Task: estimate the optB86b-vdW result for the (100) face of Pd2SnP (palladium tin phosphide) (Pnma) (13.8 Å film).
Answer: work function 4.47 eV

Task: estimate the HSE06 result for the (100) face of Ti-V-Ir compound Ti4VIr3 (I4/mmm) (4.3 Å film).
Answer: work function 4.39 eV

Q: What does r²SCAN give for a (001) slab of In-Sn compound InSn2 (about 7 Å thick)?
A: The work function is 4.03 eV.

Q: What does HSE06 give for the (0001) face of Cu-In compound Cu3In (P6_3/mmc) (4.3 Å film) (remark: doubtful)?
A: The work function is 4.34 eV.

Q: What does PBEsol give for the (001) face of W-Ru compound WRu2 (I4_1/amd) (11.7 Å film)?
A: The work function is 4.98 eV.

Task: estimate the PBEsol result for the (110) face of Hf-Co-Ga compound Hf2Co4Ga3 (C2/m) (11.1 Å film).
Answer: work function 3.52 eV

Q: What does r2SCAN+SOC give for the Ti4AuC2As (11-20) surface (P-6m2) (7.7 Å film)?
A: The work function is 3.90 eV.

Task: estimate the HSE06 result for the (110) face of Y-Rh-Sn compound Y3Rh2Sn (P4/mmm) (9.5 Å film).
Answer: work function 3.52 eV